According to binary-encounter-Bethe (BEB) theory on Hartree-Fock orbitals with an ωB97M-V threshold, gaseous MoEtCl3 (name: trichloro(ethyl)molybdenum) (remark: not checked against measurements; Hartree-Fock's electronic state may differ from DFT's) has a total electron-impact ionization cross section Q_ion(70 eV) of 18.6 Å², a total electron-impact ionization cross section Q_ion(100 eV) of 18.1 Å², a total electron-impact ionization cross section Q_ion(200 eV) of 14.3 Å², a total electron-impact ionization cross section Q_ion(500 eV) of 8.34 Å² and a total electron-impact ionization cross section Q_ion(1000 eV) of 5.04 Å². According to LDA, the Ruddlesden–Popper (RP) compound Sr₃Hf₂O₇ ((001) film at 0% biaxial strain, space group Cmc21) (remark: not checked against measurements) has a strain energy E_strain relative to the zero-stress cell of 0.0 meV per formula unit and an in-plane stress (σ_xx + σ_yy)/2 (tensile positive) of 0.0 GPa. According to r²SCAN+rVV10, the reaction [C4H9O3P]H* + Hf(NMe2)4 → [C4H9O3P]Hf(NMe2)3* + HNMe2 (Hf(NMe2)4 = tetrakis(dimethylamido)hafnium) at a full inhibitor layer of butylphosphonic acid (bound by BuPO3H2 → PC4H10O3* + ½ H2; 5.4 per nm²), less one molecule per cell, on bare Cu(111) surface (lateral cell area: 1.48 nm²) (remark: the reference layer relaxed to a lower form) has a Bader charge of the reacting O atom at the transition state of -1.55 e, a Bader charge of the reacting H atom at the transition state of 0.47 e, a Bader charge of the reacting Hf atom at the transition state of 2.43 e and a Bader charge of the reacting N atom at the transition state of -1.20 e. At the LAK level, dihafnium sulfide in P6₃/mmc (cell and coordinates from the r²SCAN meta-GGA) shows a mean Fermi velocity v_F of 4.57 ×10⁵ m/s. At the G0W0 from r²SCAN + r²SCAN relaxation energies level, a B_Hf center in hafnium(IV) oxide in Pca2₁ (remark: the carriers may be the host's own; a charge may not be stable; the host's gap may be too narrow; the carriers probably lie mostly on the host's atoms; not converged with the cell's size; not checked against measurements) shows a (+3/+2) charge transition level above the VBM of 0.87 eV. According to r2SCAN, Sb on B's site in cubic BAs in F-43m (charge +1, 1 unpaired electron) has an on-site IFC of Sb (softest axis) of 17.3 eV/Å², an on-site force constant of Sb along the intermediate principal axis of 17.9 eV/Å² and a maximum principal value of the onsite force-constant tensor Φ_ii of the antimony atom of 17.9 eV/Å². According to RPBE at r²SCAN's lattice, Sn on Si's site next to interstitial H in alpha-quartz SiO2 in P3221 (charge -1, C1 symmetry, local vibrational mode: the highest of 2, mainly a stretch of O-H) (remark: rough, as the stretch pulls hard on its neighbours) has a harmonic mode frequency ω (72-site supercell, Brillouin zone sampled at one point) of 3013 cm-1. According to rev-vdW-DF2, H adsorbed on the Si-terminated (112) surface of tetragonal MoSi₂ with 12.1 preadsorbed O atoms per nm² (simulation cell of 1.24 nm² in the surface plane) (remark: this method missed its lab check on clean surfaces; the surface itself rearranges; the layer has a lower arrangement that the search missed; may include a further rebuilding of the surface) has a ΔE_form, H₂(g) reference of -0.36 eV and a ΔE_ads relative to the clean surface (positive = weaker adsorption) of 0.16 eV. According to PBEsol, disorder due to antisite defects in Re₂Al intermetallic in I4/mmm (degree of long-range order η = -0.01, 1 for perfect order, 0 for a random alloy) (remark: a cell changed shape, which a film might not allow) has a typical Al–Al nearest-neighbor distance of 2.64 angstrom, a typical interatomic distance from aluminum to the closest rhenium atom of 2.59 angstrom and a typical Re–Re nearest-neighbor distance of 2.61 angstrom. According to r2SCAN, an O atom (bonded to 2 In and 1 Zn; 3.83 Å from the defect) at interstitial H (charge -1; as a hydroxyl; nearest metals Zn at 2.4 Å, Zn at 2.4 Å, Ga at 2.7 Å, In at 3.0 Å and Zn at 3.4 Å) in InGaZnO₄ in a low-density amorphous state at 5.24 g/cm³ (remark: such values missed their lab check; a learned potential made the glass; metals trap two of the electrons, and in HSE06 such forms are almost never as stable as charge +1; includes a lasting rearrangement of the glass) has a NQCC C_Q for ¹⁷O of 4.38 MHz and a quadrupolar asymmetry parameter η_Q of 0.47. According to LAK on r²SCAN geometries, an O atom (bonded to 1 In, 1 Ga and 1 Zn at 1.95 to 2.10 Å) in amorphous In-Ga-Zn oxide (In:Ga:Zn = 4:2:3) (defect-free, quenched sample 2) (remark: such values missed their lab check; a learned potential made the glass) has a NQCC C_Q for ¹⁷O of 4.81 MHz. At the r2SCAN level, an O atom (bonded to 1 In and 2 Ga; 3.16 Å from the defect) at an O vacancy (charge 0; the missing O was bonded to 2 In and 1 Ga; nearest metals In at 1.8 Å, In at 2.3 Å, Ga at 3.0 Å, Ga at 3.1 Å and Ga at 3.3 Å) in amorphous In-Ga-O with In:Ga = 1:1 (remark: such values missed their lab check; a learned potential made the glass) shows a NQCC C_Q for ¹⁷O of 6.15 MHz and a quadrupolar asymmetry parameter η_Q of 0.36. According to ωB97M-V//ωB97X-D3(BJ), the separation of the isolated, weakly bound cluster anion CoCl₂(OH₂)⁻ into CoCl(OH₂) and Cl⁻ (remark: not checked against measurements) has a ΔE_diss(0 K) of 2.35 eV. At the r²SCAN+rVV10//rev-vdW-DF2 level, the reaction TiI4(g) + 6 SiH2I2(g) → TiSi2(s) + 4 SiI4(g) + 6 H2(g) (remark: this method missed its lab check, putting depositions too far uphill) shows an electronic reaction energy ΔE_r of 0.14 eV, a ΔG_rxn (200 °C, each gas at 1 bar) of -0.86 eV, a ΔG_rxn (300 °C, each gas at 1 bar) of -1.03 eV and a ΔG_rxn (400 °C, each gas at 1 bar) of -1.21 eV. At the ωB97X-D3(BJ) level, the product complex for the gas-phase silylation reaction SnCl₂ + Si₂H₆ → Sn(SiH₃)Cl + SiH₃Cl (total electron spin 0) shows a Si–Cl separation for the bond created by the reaction of 2.10 angstrom and a Mayer bond order of the Si–Cl bond formed in the reaction of 0.96. At the CCSD(T)//ωB97X-D3(BJ) level, gaseous OsH4 (name: osmium tetrahydride) (remark: not checked against measurements) shows a vertical ionisation energy (VIE) of 9.20 eV, an adiabatic ionisation energy of 8.45 eV, a vertical electron affinity of 0.58 eV, an electron affinity E(optimized neutral) − E(optimized anion) of 1.13 eV and an E(neutral) − E(anion) at the anion's equilibrium geometry of 1.60 eV. At the ωB97M-V//ωB97X-D3(BJ) level, the gas-phase reaction CdH₂⁻ → CdH⁻ + H (remark: not checked against measurements; the ion is at best metastable) shows a ΔE_diss(0 K) of 1.92 eV. At the r2SCAN level, a Ga atom (bonded to 4 O; 3.65 Å from the defect) at an O vacancy holding one H (charge +1; as H on metal; the missing O was bonded to 2 Ga and 2 Zn; nearest metals Ga at 1.8 Å, Zn at 2.1 Å, Ga at 2.4 Å, Zn at 2.6 Å and Ga at 3.4 Å) in amorphous Ga-Zn-O with Ga:Zn = 2:1 (remark: not checked against measurements; a learned potential made the glass; without the cell's charged background, about 0.2 eV higher per unit of positive charge; with the core hole its sign may differ) shows an initial-state Ga 1s core-level binding energy shift relative to the Ga average in the defect-free film of 0.16 eV and a ΔE_B(Ga 1s, initial state) with respect to the same site in the defect-free cell of 0.03 eV. At the ωB97M-V/SMD//B3LYP-D4 level, the second transition state in the aqueous cleavage of the Si-O bond of Si(NHSiH3)2(OH)-OSiH3 (a cluster model of silicon oxynitride) by HF (3 further explicit waters, etchant at 1 mol/L, associative path; at this point: H transfer) shows a Wiberg bond index of the Si–O bond to the leaving group of 0.39, an intrinsic atomic orbital partial charge on the central silicon atom of 1.82 e and an IAO charge on the leaving O of -0.90 e. According to B3LYP-D4/C-PCM with no outer waters, the neutral complex [VCl₂(OH)(H₂O)₃] in water (oct., spin mult. 3) has a d(V–Cl) of 2.378 angstrom, a bond distance between vanadium and the hydroxyl oxygen of 1.837 angstrom, a shortest V–O(aqua) bond length of 2.123 angstrom and a longest V–water bond distance of 2.220 angstrom. According to r2SCAN, Ir-for-W substitution in amorphous Ta₄₀W₃₅Si₂₅ (mean of the per-site values) (remark: not checked against measurements; a learned potential made the glass; only 2 sites gave a value) has a substitutional formation energy referenced to bulk Ir and bulk W of -1.27 eV. According to r²SCAN+rVV10//rev-vdW-DF2, the reaction step from MoO₂I₂* and AlH₃* to AlH₃I* and MoO₂I* on the Mo(110) facet (remark: this method puts whole depositions too far uphill; a bond is so stretched that an adsorbate may be little more than its pieces) has a surface reaction energy ΔE, each adsorbate in its own cell of 0.47 eV. At the r2SCAN level, interstitial K in amorphous Al₂SiO₅ (charge state q = +1, arithmetic mean over cells) (remark: a learned potential made the glass) shows a Bader charge of K in the initial-state minimum before the hop of 0.86 e, a net spin moment at the start of migration of 0 μB, a NN distance of K (initial state, IS, of the migration path) of 2.53 angstrom and a strain energy of the glass in the initial state of migration of 0.45 eV. According to r²SCAN ΔSCF on r²SCAN+rVV10 geometries, an F atom (in C4HF6; bonded to C; F-C 1.31 Å; one of 2 alike) of reacted hexafluorobutadiene (turned into C4HF6 (with H from the slab, on Ru)) on 1 ML H(fcc)/Ru(0001) (adsorbed at a surface density of 0.99 × 10¹⁴ per cm²) (remark: not checked against measurements; other products may be lower) has a F 1s XPS chemical shift from F in the 1.31 Å F–C bond of gas-phase C₄F₆ (work function of the adsorbate-free surface added) of -2.16 eV, an initial-state part of the F 1s shift (relative to F bonded to C in gaseous C4F6, 1.31 Å from its heavy neighbour, after adding the adsorbate-free surface's work function) of -0.05 eV and a final-state (screening) part of the F 1s shift (relative to F bonded to C in gaseous C4F6, 1.31 Å from its heavy neighbour, after adding the adsorbate-free surface's work function) of -2.11 eV. According to r2SCAN, a Hᵢ center in 2H-tungsten(IV) selenide in P6₃/mmc (2H polytype, at the measured lattice, charge +1, D3h symmetry, local vibrational mode: the highest of 2, 2-fold degenerate) has a deuterium isotopic shift Δν in the harmonic approximation (D substituted for the defect H) of -394.0 cm-1 and a harmonic isotopic frequency ratio ω_H/ω_D (D substituted for the H atom of the defect) of 1.412. According to transition-state theory with Eckart tunneling on ωB97M-V//ωB97X-D3(BJ), the gas-phase ligand exchange Al(CH3)2Cl + SiH3N(CH3)2 → Al(N(CH3)2)(CH3)Cl + SiH3CH3 (remark: not checked against measurements; overstated, as the saddle lies below the reactants) has a log10 of the high-pressure-limit rate constant (cm³ molecule⁻¹ s⁻¹) at 100 °C of -18.2, a log10 of the high-pressure-limit rate constant (cm³ molecule⁻¹ s⁻¹) at 200 °C of -17.8, a log10 of the high-pressure-limit rate constant (cm³ molecule⁻¹ s⁻¹) at 300 °C of -17.6 and a log10 of the high-pressure-limit rate constant (cm³ molecule⁻¹ s⁻¹) at 400 °C of -17.4. According to ωB97M-V/C-PCM//B3LYP-D4 with no outer waters, the aqueous equilibrium [B(OH)4]⁻ + HF ⇌ [BF(OH)3]⁻ + H2O (remark: not checked against measurements, and ωB97M-V/SMD's mean absolute error on binding constants is 8.1 log units) has a log10 equilibrium constant (25 °C) of 10.9. At the r²SCAN-D4//ωB97X-D3(BJ) level, the vapor-phase elimination of atomic Cl from TiOCl to give TiO (remark: not checked against measurements) shows a 0 K bond dissociation energy of 4.56 eV. According to r²SCAN-D4//ωB97X-D3(BJ), the gas-phase formation of Ga(CH₃)₂Cl and SiH₂ClCH₃ from Ga(CH₃)₃ and SiH₂Cl₂ via ligand exchange (remark: not checked against measurements) has an activation enthalpy ΔH‡ at 298 K for the singlet pathway from isolated reactants of 82.4 kJ/mol. At the transition-state theory on ωB97M-V//r²SCAN+rVV10 level, the reaction CH3O3S* + H2O → MeSO3H + OH* at a full inhibitor layer of methanesulfonic acid (bound by MeSO3H + NH2* → CH3SO3* + NH3; 3.4 per nm²) on amorphous Si3N4 with 4.3 NH2 and 4.3 NH per nm² (1.16 nm² cell, gas at 10 Pa) (remark: r2SCAN+rVV10 missed its lab check on layers' densities and losses; its edge-sharing tetrahedra may be unusually reactive; one patch of a glass that a learned potential made; the slab has a lower form) shows an Arrhenius activation energy of the surface reaction starting from the adsorbed state at 250 °C of 1.70 eV, a log10[k(250 °C)/s⁻¹] for the adsorbed precursor state reacting of -4.7, a log10 of the rate constant of the reverse reaction in s⁻¹ at 250 °C of -3.2, an Arrhenius activation energy for product desorption into the gas phase at 250 °C of 1.25 eV, a base-10 logarithm of the product desorption rate constant in s⁻¹ at 250 °C of 6.1 and a lg of the reactive collision probability at the surface at 250 °C of -15.5. According to DD-r²SCAN, Co migration by the interstitial mechanism in wurtzite ZnO in P63mc (path: the lowest for long-range travel within one plane, charge +2) (remark: not checked against measurements) has a barrier height for migration of 0.88 eV. At the ωB97M-V//r²SCAN+rVV10 level, Zr(NEtMe)4 adsorbed on bare bixbyite Y2O3(111) (0.52 intact molecules per nm²) (remark: not checked against measurements) shows a binding energy to the surface (negative if bound) of -3.58 eV.